Simulation summary

W4S5Se3 (No. 6) (Pm chemical order, 54% hetero-pairs) was studied in PET-OMAD-S+D3(BJ) (machine-learned potential), where its E − E(Pm order, 25% unlike pairs) equals -0.291 meV atom⁻¹.